compound & symmetry & case & functional & remark & result \\
\hline
non-crystalline In–Ga–Zn oxide with [In]:[Ga]:[Zn] = 10:1:1 & - & O atom (bonded to 3 In; to 4 In without the defect; 3.11 Å from the defect) at an O vacancy (charge 0; the missing O was bonded to 3 In and 1 Ga; nearest metals Ga at 1.7 Å, In at 1.9 Å, In at 2.4 Å, In at 2.9 Å and In at 3.5 Å) & HSE06 on r2SCAN geometries & such values missed their lab check; a learned potential made the glass & electric quadrupole coupling constant C_Q of the O-17 nucleus 3.52 MHz \\
corundum (alumina) & - & fluorine-fluorine pair ($\mathrm{F_{O}}$–$\mathrm{F_{O}}$), charge +1, spin 1/2, about C2 symmetry, nucleus: O with 4 Al at 1.86 to 2.03 Å, 1.86 Å from the atom with the most spin, mean of 2 alike & HSE06 hybrid DFT & this charge is never the stable one & p contribution to the site's PAW-sphere spin magnetisation 0.018 electrons \\
hydroxylated hexagonal La$_2$O$_3$(0001) (10.0 OH/nm²) & - & O atom (bonded to H and C; donating an H bond to O) of intact adsorbed acetic acid, surface concentration Γ = 0.83 nm⁻² & r2SCAN ΔSCF on r2SCAN+rVV10 geometries & its lab check passed, but had no case like this; one of several forms of this termination; the surface is metastable, as it has a lower form; the substrate's O line converged slowly; at best metastable, as a reacted form is lower; a bond of the surface opens & initial-state component of the O 1s binding energy shift with respect to the substrate line 1.60 eV \\
bare, unpassivated (001) surface of the monoclinic polymorph of HfO$_2$ & - & surface O atom (bonded to 2 Hf; level with the adsorbate-free surface's top heavy atom) beside reacted Cl2 (split into Cl (on Hf) and Cl (on O)), surface concentration Γ = 0.95 nm⁻² & r2SCAN ΔSCF on r2SCAN+rVV10 geometries & its lab check passed, but had no case like this; the surface is metastable, as it has a lower form; other products may be lower & binding energy E$_b$ of the oxygen 1s level with respect to the vacuum level of the surface without adsorbates (calibrated to one measured line) 535.03 eV; ΔE$_B$(O 1s) relative to the substrate line -1.01 eV; initial-state component of the O 1s binding energy shift with respect to the substrate line -1.06 eV; O 1s core-level shift from the substrate line (final-state part only) 0.05 eV \\
bare θ-TaN(0001), ending in Ta & - & ordered monolayer of the phosphonic acid C10H6F17O3P (R-PO(OH)2 → RPO3H* + ½ H2, R = 1H,1H,2H,2H-perfluorodecyl) & BEEF-vdW on rev-vdW-DF2 geometries & not checked against measurements; the uncoated surface has a lower, rebuilt form; a small difference, which magnifies errors; at one density or more, a head's P has sunk onto the metal, so it's no plain phosphonate; at one density or more, a packing that reacted further is lower, so the layer may not last; at one density or more, a proton has passed between the heads, so the equation gives their average form & reaction energy ΔE$_r$ per molecule inserted into the monolayer (from 3.36 to 3.84 molecules/nm², negative if downhill) -6.1 eV \\
gas-phase ligand exchange Ti(CH3)2Cp2 + SiH3N(CH3)2 → Ti(N(CH3)2)(CH3)Cp2 + SiH3CH3 & - & - & ωB97X-D3(BJ) & - & new Ti–N bond length in the first product 1.95 Å; Mayer bond index for the Ti-N bond formed in the first product 1.01; Hirshfeld atomic charge of titanium in product 1 0.35 e; new Si–C bond length in the second product 1.87 Å; Mayer bond order of the second product's new silicon–carbon bond 1.10; Hirshfeld atomic charge of Si in the second reaction product 0.31 e \\
alpha-quartz silica & No. 154 & arsenic-gallium pair ($\mathrm{As_{Si}}$–$\mathrm{Ga_{Si}}$), charge +1, spin 1/2, about C1 symmetry, nucleus: O with 1 Si at 1.70 Å and 1 Ga at 1.94 Å, with the most spin & HSE06 hybrid DFT & HSE06, which gave the structure, may spread the hole too far & oxygen-17 hyperfine interaction tensor eigenvalue closest to zero 77.3 MHz; principal component of A(¹⁷O) with the second-largest magnitude 78.9 MHz; largest-magnitude principal value of the ¹⁷O hyperfine tensor -305 MHz; core-polarisation term of the isotropic ¹⁷O HFCC 107 MHz \\
gas-phase dissociative ionization e⁻ + AsCl2(OiPr) → AsCl2⁺ + OiPr + 2 e⁻ & - & - & B2GP-PLYP-D3(BJ)//ωB97X-D3(BJ) & not checked against measurements & thermochemical threshold at 0 K 11.93 eV \\
non-crystalline In–Ga–Zn oxide with [In]:[Ga]:[Zn] = 2:3:1 & - & In atom (bonded to 5 O; 3.08 Å from the defect) at an O vacancy holding one H (charge -1; as H on metal; the missing O was bonded to 2 In and 2 Ga; nearest metals Ga at 1.8 Å, In at 2.4 Å, Ga at 2.5 Å, In at 3.1 Å and In at 3.3 Å) & r2SCAN meta-GGA & not checked against measurements; a learned potential made the glass; it may ionize in a larger cell; metals trap two of the electrons, and in HSE06 such forms are almost never as stable as charge +1; without the cell's charged background, about 0.2 eV higher per unit of positive charge; with the core hole its sign may differ & In 1s binding energy shift without final-state effects, relative to the In average in the defect-free film 0.44 eV; In 1s binding energy shift in the initial-state approximation, relative to the same atom without the defect 0.33 eV \\
migration of C atoms through the bulk tungsten lattice & - & - & r2SCAN meta-GGA & this method missed its lab check & Q (formation + migration) 1.61 eV \\
reaction Al(N(CH3)2)3* → Al(N(CH3)2)2* + N(CH3)2* on Al-terminated RuAl(100) precovered with 3.1 N(CH3)2 per nm² & - & 1.61 nm² surface supercell & harmonic transition-state theory on rev-vdW-DF2 & this method missed its lab check on clean surfaces' barriers; the layer rearranges into a higher form than its reference, and a lower one may exist; the search may have missed a lower arrangement of the layer; any barrier to entering the layer is left out; may be too fast, as any rise to the separated fragments isn't counted & log₁₀ of the reaction probability per gas-surface collision at 300 °C, without blocking by the layer 0.0 \\
wurtzite zinc oxide & - & silver-silicon pair ($\mathrm{Ag_{Zn}}$–$\mathrm{Si_{Zn}}$), charge +2, spin 1/2, about C1 symmetry, nucleus: Zn with 4 O at 1.96 to 1.98 Å, 3.1 Å from the atom with the most spin & DD-PBE0 on HSE06 geometries & the isotropic part lacks core polarization & isotropic hyperfine coupling constant of ⁶⁷Zn -6.77 MHz; axial hyperfine parameter b(⁶⁷Zn) (where A∥ = a + 2b) -1.26 MHz \\
vapor-phase conversion of Ru(CO)$_3$ and N$_2$O to RuO(CO)$_3$ and N$_2$ via oxygen transfer & - & - & r2SCAN-D4//ωB97X-D3(BJ) & the same calculation in ωB97M-V missed its lab check on transition metals' reaction enthalpies & reaction enthalpy ΔH$_r$ (298 K) -254.6 kJ/mol \\
near-interface V_O, monoclinic ZrO$_2$(001) on amorphous SiO$_2$ & - & 5.9 Å into monoclinic ZrO$_2$ from interface 2, site bonded to 3 Zr & HSE06 hybrid DFT & one site in one model & net spin moment, q = +1 1 μ_B; shortest Zr–Zr internuclear distance across the vacancy with defect charge q = +1 3.47 Å; largest Hirshfeld-projected spin on any one atom, an Zr atom, charge state +1 0.29 μ_B \\
H/Si(100)-(2×1) with H-Si-Si-H dimers & - & etch step (*Si)2(*SiH)Si• + HCl(g) → (*Si)2(*SiH)SiCl + H(g) (the dangling bond taking Cl from HCl), 1.18 nm² supercell & r2SCAN+rVV10 & not checked against measurements & initial-state adsorption energy E$_{ad}$ (negative for binding) -0.23 eV; reaction energy ΔE$_r$ (free reactants → free products) 0.31 eV; ΔE (separated reactants → adsorbed products) 0.29 eV; desorption energy of the gas-phase product 0.02 eV \\
non-crystalline Ga-Zn oxide of metal composition Ga:Zn = 5:1 & - & O atom (bonded to 2 Ga and 1 Zn; 2.88 Å from the defect) (the lower in coupling of 2 such) at an O vacancy with one H 4.0 Å away (charge +1; as H on metal; the missing O was bonded to 3 Ga; the metals nearest to the vacant site are Ga at 1.7 Å, Ga at 2.1 Å, Ga at 2.4 Å, Ga at 3.0 Å and Ga at 3.4 Å) & LAK on r2SCAN geometries & such values missed their lab check; a learned potential made the glass; includes a lasting rearrangement of the glass; the sign means little, as η is near 1 & electric quadrupole coupling constant C_Q of the O-17 nucleus -3.97 MHz \\